Calculated properties

Crystal  Case  Functional  Remark  Lower bound on log10(r_uptake on Mo(110) / r_uptake on SiO2) at 250 °C  Lower bound on log10(r_uptake on Mo(110) / r_uptake on SiO2) at 350 °C  Upper limit of log10(R_Mo(110)/R_SiO2) for uptake at 250 °C  Upper limit of log10(R_Mo(110)/R_SiO2) for uptake at 350 °C
bare Mo(110) as against amorphous SiO2 with 4.1 × 10¹⁴ OH/cm²  initial uptake of tricarbonyl(trimethylenemethane)ruthenium after the inhibitor acetylacetone (enol) (100 Pa; a layer with a one-molecule gap in each cell wherever it stays), precursor partial pressure 10 Pa  transition-state theory on r2SCAN+rVV10 (no better than guessing on published processes)  this method missed its lab check on sticking probabilities; first steps on ideal surfaces, not a film's selectivity; one patch of a glass that a learned potential made; the limits are for a further step that takes 1 s or no time; the reference surface relaxed to a lower form; the slab has a lower form; this approach missed its lab check on selectivity; uptake on Mo(110) is rough  2.4  0.3  3.9  5.4